Calculated properties

an N vacancy with added 2 H near the interface of Al2SiO5 on GaN(0001), 1.5 Å into the GaN from interface 1, the Ga face, (0001), of GaN against Al2SiO5; HISS (remark: one site in one model; shallow levels aren't counted; the passivant doesn't stay bonded at the defect; the defect moves or rebonds away from this site; includes a wider rearrangement of the stack; its depth differs with its charge); equilibrium trap charge state with the Fermi level at E_v of GaN: 5 e; thermodynamically stable charge state at E_F = E_CBM in GaN: -1 e